{"compound": "cubic Ir", "space_group": "Fm-3m, #225", "system": "free-standing (100) slab, 1.16 nm thick,, slab of 6 atomic layers, ordered O adlayer (6.7 atoms/nm²) on the top surface, 300 K, transport along [011]", "method": "RPBE on rescaled r²SCAN geometries", "remark": "not checked against measurements", "width-normalised ballistic conductance for a chemical potential shift of -0.2 eV [G₀/nm]": 18.5, "width-normalised ballistic conductance for a chemical potential shift of -0.1 eV [G₀/nm]": 18.1, "width-normalised ballistic conductance for a chemical potential shift of +0.1 eV [G₀/nm]": 19.2, "width-normalised ballistic conductance for a chemical potential shift of +0.2 eV [G₀/nm]": 18.3}
{"compound": "a-SiO2 with an OH site density of 4.1 sites/nm²", "system": "reaction O-H* + RuO4 → O-RuO3(OH)* at a full inhibitor layer of butyl(dimethylamino)dimethylsilane (bound by SiMe2(nBu)(NMe2) + H* → SiC6H15* + C2H7N; 2.1 per nm²), less one molecule per cell,, surface cell area 1.45 nm², p = 10 Pa", "method": "transition-state theory on rev-vdW-DF2//r²SCAN+rVV10", "remark": "not checked against measurements; one patch of a glass that a learned potential made; the product can fall back, so it assumes a further step that takes 1 s; the slab has a lower form; with estimated vibrations", "log₁₀ of the net reaction rate per surface site (s⁻¹) at 150 °C, side reactions ignored": -23.8, "log₁₀ of the net reaction rate per surface site (s⁻¹) at 250 °C, side reactions ignored": -21.6, "log₁₀ of the net reaction rate per surface site (s⁻¹) at 350 °C, side reactions ignored": -20.1}
{"compound": "tetragonal ZrGa", "space_group": "I4_1/amd, #141", "system": "structure optimized with r2SCAN", "method": "PBEsol + Boltzmann transport with a constant mean free path", "remark": "the same calculation in r2SCAN missed its lab check; the mean Hall coefficient's sign depends on the scattering that is assumed; so anisotropic that a polycrystal's value can lie far from the mean", "ordinary Hall coefficient R0 at 295 K in a weak field parallel to a (negative for electron-like carriers) [×10⁻¹⁰ m³/C]": -1.11, "normal Hall coefficient at 295 K in a weak magnetic field parallel to c (negative for n-type conduction) [×10⁻¹⁰ m³/C]": 0.521, "directionally averaged low-field Hall coefficient R0 at T = 295 K [×10⁻¹⁰ m³/C]": -0.568}
{"compound": "Ta(NH3)I5 adsorbate on an ε-TaN(10-11) slab with N termination", "method": "rev-vdW-DF2", "remark": "some starts fell apart, so it may be short-lived", "net charge of the adsorbed species by Bader analysis [e]": -0.81, "work function change upon adsorption at one adsorbate per 1.12 nm² [eV]": 0.26, "maximum harmonic vibrational wavenumber of the adsorbate [cm⁻¹]": 3405}
{"compound": "AlSb", "space_group": "F-43m", "system": "O on Sb's site, charge -1, O relaxed off the site, no free-carrier scattering, 1e20 defects/cm³", "method": "r²SCAN + T-matrix and Boltzmann transport", "remark": "this method missed its lab check on dopants that give free carriers; the defect's scattering is probably a little low", "phonon thermal conductivity degradation (T = 300 K) [%]": 82, "increase in thermal resistivity at 300 K [m K/kW]": 74}
{"compound": "elementary step CCHCHCCC* + * → CCHCHCC* + C* on Ru(10-11)", "method": "harmonic transition-state theory on rev-vdW-DF2", "remark": "this method missed its lab check on barriers", "log10 of the forward rate constant in s⁻¹ at 200 °C": 0.8, "log10 of the forward rate constant in s⁻¹ at 300 °C": 3.0, "log10 of the forward rate constant in s⁻¹ at 400 °C": 4.5, "300 °C reverse rate constant per site at unit coverages, log10(k/s⁻¹)": 0.0}
{"compound": "gas-phase dissociative electron attachment e⁻ + BMe2(NEt2) → BMe2⁻ + NEt2", "method": "B2GP-PLYP-D3(BJ)//ωB97X-D3(BJ)", "remark": "not checked against measurements", "thermochemical threshold at 0 K [eV]": 5.27}
{"compound": "gas-phase dissociative ionization e⁻ + AlMe(NEt2) → Al(NEt2)⁺ + CH3 + 2 e⁻", "method": "ωB97M-V//ωB97X-D3(BJ)", "remark": "not checked against measurements", "thermochemical threshold at 0 K [eV]": 9.21}
{"compound": "clean W(110)", "system": "reaction WOCl4 → WOCl3* + Cl* at a full inhibitor layer of butanethiol (bound by BuSH → C4H9* + S* + ½ H2; 2.7 per nm²), 1.48 nm² of surface per supercell", "method": "r²SCAN+rVV10", "remark": "an unconfirmed saddle; the inhibitors move aside, over an unknown barrier", "reacting W-Cl distance at the transition state (shorter of two) [Å]": 2.94, "longer forming-or-breaking W-Cl distance at the TS [Å]": 3.33, "d(W–W) of the reacting atoms at the TS [Å]": 4.12}
{"compound": "zinc-blende Si0.5Ge0.5", "space_group": "F-43m, #216", "system": "nitrogen substitutional on silicon, ordered compound, not a random alloy, M_tot(q = 0) = 1 μB, M_tot(q = -1) = 0 μB, q = -1 in a local, not global, energy minimum", "method": "DFT-HSE06", "remark": "the same atoms are lower as another defect; such energies were too low in their lab check", "photon energy of vertical emission on electron capture at charge 0, if radiative [eV]": 0.18, "vertical defect-to-conduction-band transition energy, initial charge -1 [eV]": 0.25, "photon energy of vertical emission on hole capture at charge -1, if radiative [eV]": 0.84, "vertical optical ionization energy, hole to the valence band, initial charge state 0 [eV]": 0.91}
{"compound": "α-AlF3(11-20)", "system": "reaction Al(Me2amd)2* + F* → Al vacancy + AlF(Me2amd)2(g) (Me2amd = N,N'-dimethylacetamidinate) at a top Al atom (originally bonded to 5 F), periodic surface cell, 1.39 nm² in area", "method": "ωB97M-V//r²SCAN+rVV10", "remark": "not checked against measurements", "desorption energy of the volatile etch product [eV]": 5.72}
{"compound": "As on the Si sublattice at the Σ5 (210)[001] symmetric tilt GB of NiSi2 with the fluorite structure", "system": "areal solute density 1/1.30 nm⁻²", "method": "RPBE", "remark": "not checked against measurements; the cut leaves faces that lie above the crystal's plain ones", "free-surface minus interface segregation energy per solute atom (Rice-Wang, negative = embrittling), with the most stable site on either fracture surface [eV]": -1.00}